Computed values

compound	space group	system	method	remark	result	expt.
Ru	P63/mmc	foreign Mo atom on the (0001) crystal face, close-packed A step (square-faceted riser), non-reconstructed (01-19) vicinal with terraces of mean width 10.5 Å bounded alternately by A and B steps, Mo dopant on an outermost-layer Ru site midway between steps, line density 1 per 8.1 Å of step	r2SCAN+rVV10 on rescaled PBEsol geometries	-	atomic magnetic moment of molybdenum 0.0 Bohr magnetons	-
atomic Cl adsorbed on Si(111), with one Cl on each top Si atom	-	coverage of 0.87 × 10¹⁴ cm⁻²	r2SCAN+rVV10	a bond of the surface opens	shortest Cl-Si bond length between adsorbate and surface 2.07 Å	-
monoclinic HfO2	P21/c	Mg dopant on a Hf site, charge -2, atom: O with 2 Hf at 1.99 to 2.07 Å and 1 Mg at 2.07 Å, 2.1 Å from the defect	PBEsol ΔSCF on r2SCAN geometries	such values missed their lab check	O 1s binding energy shift with respect to the corresponding site in the pristine bulk -0.94 eV; O 1s BE shift referenced to the mean over O sites in the pristine host -1.18 eV	-
reaction NH* + O* → OH* + N* on NiSi(111)	-	-	non-spin-polarized r2SCAN+rVV10//rev-vdW-DF2 in VASP	the same calculation in rev-vdW-DF2 missed its lab check; these minima needn't be the lowest	activation barrier of the forward step, referenced to the local minimum just before the saddle point 0.117 eV; reverse activation barrier from the local minimum immediately after the transition state 0.301 eV	-
wz-AlN:Li,Si with 2.08% Li and 4.17% Si as percentages of all cation sites	-	unstressed, disorder represented by a single Al45Si2LiN48 quasirandom cell	GGA-PBEsol	-	static relative permittivity εr normal to c at constant strain 8.36; static dielectric constant along c at fixed strain 9.97	-
bare W(110)	-	reaction [C5H7O2]* + Mo(cht)(CO)3 → [C5H7O2]Mo(cht)(CO)2* + CO (Mo(cht)(CO)3 = tricarbonyl(cycloheptatriene)molybdenum) at a full inhibitor layer of acetylacetone (enol) (bound by Hacac → C5H7O2* + ½ H2; 2.7 per nm²), 1.48 nm² cell	rev-vdW-DF2//r2SCAN+rVV10	not checked against measurements; a spectator ligand has slipped on or left its metal; from a constrained structure, not a true saddle	ΔE‡ relative to the separated reactants 2.14 eV; activation barrier from the adsorbed state 2.68 eV	-
gas-phase dissociation Hf(MeCp)(NMe2) → Hf(NMe2) + MeCp	-	-	B2GP-PLYP-D3(BJ)//ωB97X-D3(BJ)	not checked against measurements; a ground state's spin is unsure	ΔE_diss(0 K) 4.21 eV	-
MoSi2-type Zr2Pd	I4/mmm	-	GGA-PBEsol	-	cell parameter a 3.308 Å; lattice constant c 10.644 Å	a = 3.313, c = 10.916 Å (C11b)
perovskite-phase SrTiO3 with Sn occupying 4 of the Ti sites in 8 formula units	-	single stress-free SQS cell, P1, axes apc ≤ bpc ≤ cpc	DFT-LDA	not checked against measurements; the cell is polar, so this may be a frozen ferroelectric's response; omits the quantum motion that keeps real SrTiO3 non-polar; includes local shifts around the defects	polarization P from ionic displacements and formal charges 4.9 μC/cm2	-
amorphous InGaZnO4 (cooled at 270 K/ps)	-	O atom (bonded to 2 In and 2 Zn; 3.40 Å from the defect) at an O vacancy (charge 0; the missing O was bonded to 2 In and 1 Zn; nearest metals Zn at 1.7 Å, In at 1.8 Å, In at 2.3 Å, Ga at 3.2 Å and Ga at 3.2 Å)	r²SCAN	such values missed their lab check; a learned potential made the glass	electric quadrupole coupling constant C_Q of the O-17 nucleus 2.71 MHz; asymmetry parameter η of the electric field gradient tensor 0.78	-
EtSH/Ta(110) (clean surface)	-	intact molecule, surface coverage 0.81 nm^-2	r2SCAN+rVV10	at best metastable, as a reacted form is lower in r2SCAN+rVV10	shortest S-Ta bond length between adsorbate and surface 2.50 Å; largest S-C bond length change upon adsorption 0.024 Å; largest S-H bond length change upon adsorption 0.021 Å	-
CC(O)CCO on Mo(321)	-	-	RPBE//rev-vdW-DF2	the same calculation in rev-vdW-DF2 missed its lab check	reaction energy to form it from the gases CH4, H2O and H2 5.42 eV	-
SiO2 on the (0001) and (000-1) surfaces of 4H-SiC	-	Si atom (bonded to 1 H at 1.48 Å and 3 C at 1.84 to 1.88 Å; bonded to the added H; 0.9 Å into the 4H-SiC from the interface at the Si face (0001) of 4H-SiC) at interstitial H (charge +1; 0.6 Å into the amorphous SiO2 from the interface at the Si face (0001) of 4H-SiC) in a stack	HSE06 ΔSCF	atoms' shifts narrowly missed their lab check; one small model of the interface; the frozen core made Si's shifts 12% too large in test molecules	ΔEB(Si 2p) relative to the mean EB inside the 4H-SiC without the defect 0.43 eV	-
MgO	Fm-3m	interstitial Fe, charge +2, 4 unpaired electrons, no free-carrier scattering	r2SCAN + T-matrix and Boltzmann transport	this method missed its lab check on dopants that give free carriers; the defect's scattering is probably a little low; leaves out scattering by the defect's spin or reorientation; rough, as an atom is too loosely held to be harmonic	concentration of defects at which the phonon thermal conductivity at 300 K falls by 10% 1.2e+19 per cm³; concentration of defects at which the phonon thermal conductivity at 300 K falls by 50% 1.4e+20 per cm³	-
bare copper(111)	-	tetrakis(tert-butoxo)hafnium adsorbed on a full inhibitor layer of butanethiol (bound by BuSH → C4H9S* + ½ H2; 6.1 per nm²), less one molecule per cell,, supercell area of 1.48 nm²	transition-state theory on r2SCAN+rVV10	not checked against measurements; with estimated vibrations	log10[k_des,mol (s⁻¹)] at 150 °C 11.7	-
a free-standing (10-11) film of 6 cation layers cut from hexagonal (P-3m1) La2O3	-	indexed on a 3.9 × 3.9 × 6.1 Å cell, bare	r2SCAN+rVV10	not checked against measurements	mean cation–anion bond length in cation layer 1 (numbered from the surface, average of the two faces) 2.364 Å; mean cation–anion bond length in cation layer 2 (numbered from the surface, average of the two faces) 2.456 Å; mean cation–anion bond length in cation layer 3 (numbered from the surface, average of the two faces) 2.434 Å	-
cyclo[CH2CH2CH2CHCHCH] adsorbed on Mo/N-terminated β-Mo2N(001)	-	-	rev-vdW-DF2	-	net QTAIM charge on the adsorbate -0.80 e; adsorbate-induced work function change, one adsorbate per 1.08 nm² -0.58 eV; ω_max of the adsorbate (harmonic) 3022 cm^-1	-
zinc blende Al0.83Sc0.17N with Ga on 8.33% of the cation sites	-	stress-free, one quasi-random Al36Sc8Ga4N48 cell	GGA-PBEsol	-	a-axis lattice constant 4.465 Å	-
gaseous GeCl3(OPh)	-	name: trichloro(phenoxy)germane	PBE0-D3(BJ)//ωB97X-D3(BJ)	not checked against measurements	IE_v 8.94 eV; adiabatic ionisation potential (AIP) 8.27 eV; EA_vert 0.49 eV; adiabatic electron affinity (AEA) 1.87 eV; anion vertical electron detachment energy (VEDE) 3.43 eV	-
a-SiO2 surface at a coverage of 4.1 OH/nm²	-	loss peak (mostly the O-H stretch of OH bonded to Hf and Si) in the infrared difference spectrum (after less before, reacting groups only, field normal to the surface, 20 cm-1 line width) of the step O-H* + (O)2HfCl2* → (O)3HfCl* + HCl (earlier: HfCl4 binds at O-H and loses Cl as HCl, then the grafted group loses Cl as HCl to another O-H), simulation cell of 1.5 nm²	r2SCAN+rVV10	not checked against measurements; one small patch, and a learned potential made the glass; the product may have lower forms	infrared (IR) absorption intensity lost per simulation cell, as for one line of the same height 55 km/mol	-
skutterudite LaPt4Ge12	-	at the r2SCAN equilibrium geometry	r²SCAN	-	ρ₀ × λ, isotropic constant electron mean free path 17.0 ×10⁻¹⁶ Ω m²	-
Fe	Im-3m	H at a vacancy trap site, FM state, H 5-fold coordinated to Fe	RPBE	rough, from a coarse k-mesh	relaxation volume -0.5 Å³	-
the aqueous cleavage of the Si-H bond of Si(OH)2F-H by OH⁻	-	3 further explicit waters, etchant at 1 mol/L, associative path	LC-ωPBE-D3(BJ)/SMD//B3LYP-D4	this method missed its lab check; in ωB97M-V/SMD it lies below a neighboring minimum, so is no barrier from that side	free energy of the third activated complex (H transfer) relative to the sum of the individual reactant free energies at 25 °C 5.5 kJ/mol	-
amorphous oxide with a metal composition of In:Ga:Zn = 4:1:1	-	O atom (bonded to 3 In and 1 Zn; 3.32 Å from the defect) at an O vacancy (charge +2; the missing O was bonded to 3 In and 1 Ga; nearest metals In at 2.2 Å, In at 2.3 Å, In at 2.4 Å, Ga at 2.4 Å and In at 3.1 Å)	r²SCAN	such values missed their lab check; a learned potential made the glass	electric quadrupole coupling constant C_Q of the O-17 nucleus 2.85 MHz; asymmetry parameter η of the electric field gradient tensor 0.36	-
fluorite CaF2	-	diffusion of Ca-site Cu via Ca vacancies, path: the lowest for long-range travel, charge -2	r²SCAN	a rival form or path lies close; the supercell may bias an open shell's anisotropy; not checked against measurements	biaxial strain sensitivity of the activation energy for migration, (001) plane, tension positive, signed minimum over orientations -163 meV/%; strain derivative of the migration barrier for biaxial strain in the (001) plane (tensile positive), maximum over orientations 0 meV/%; minimum strain derivative of the migration barrier over orientations, uniaxial stress along [110] (tensile strain positive) -100 meV/%; upper limit over orientations of the slope of hopping barrier versus tensile strain, uniaxial loading along [110] 61 meV/%	-
W2C	P-31m	interstitial H, another low site, H next to 6 W and 2 C, 2.10 Å from the nearest ideal W site	r2SCAN+rVV10 on rescaled r2SCAN geometries	not checked against measurements	energy above the r2SCAN ground-state configuration (H coordinated by 6 W and 2 C, ZPE not included) 0.07 eV	-
the gas-phase dissociation CoOI2 → CoOI + I	-	-	r2SCAN-D4//ωB97X-D3(BJ)	not checked against measurements; a ground state's spin is unsure; an electronic state is unsure	ΔE_diss(0 K) 0.89 eV	-
CH3O overlayer on Ir(111)	-	A = 1.03 nm²	rev-vdW-DF2	-	WF at 1.0 per nm² 5.02 eV; average net Bader charge on each adsorbate at 1.0 nm^-2 -0.39 e; WF at 2.9 per nm² 4.75 eV; average net Bader charge on each adsorbate at 2.9 nm^-2 -0.39 e; WF at 4.8 per nm² 4.57 eV; average net Bader charge on each adsorbate at 4.8 nm^-2 -0.39 e	-
gaseous SnCl3(NiPr2)	-	name: trichloro(diisopropylamido)tin	ωB97M-V without VV10//ωB97X-D3(BJ)	not checked against measurements	mean static electronic polarizability volume α′ 23.7 Å³	-
surface reaction SiCl3N(CH3)2_ads → N(CH3)2_ads + SiCl3_ads on tetragonal WSi2(112), Si termination	-	-	harmonic transition-state theory on rev-vdW-DF2	this method missed its lab check on barriers; only an estimate, as no saddle converged	log10(kf/s⁻¹) at 200 °C 0.3; log10(kf/s⁻¹) at 300 °C 2.6; log10(kf/s⁻¹) at 400 °C 4.2; lg(k_rev/s⁻¹) at 300 °C, site-normalised, unit coverages -7.4; log10 of the reactive sticking coefficient at 300 °C -8.0	-
RhCl(PF3) adsorbed on Rh(111) precovered with 6.0 N per nm²	-	1.01 nm² cell	rev-vdW-DF2	the layer has a lower arrangement that the search missed	nearest-neighbour distance from adsorbate Rh to surface Rh 2.60 Å; minimum adsorbate–surface Cl–Rh distance 2.40 Å; d_Rh–Cl of the adsorbed species 2.35 Å; d_Rh–P of the adsorbed species 2.17 Å; longest intra-adsorbate F-P bond length 1.58 Å	-
surface step RuH2(PF3)4* + H* ⟶ RuH(PF3)4* + H2* on RuAl(100) terminated by Al	-	-	rev-vdW-DF2	this method missed its lab check	ΔE‡ from the separately adsorbed reactants 0.06 eV	-